First-principles data

crystal; space group; method; E_form [eV/atom]
Ca3MgO; Pm-3m; r2SCAN; -1.24
rhombohedral RbGdO2; R-3m, No. 166; r2SCAN; -2.87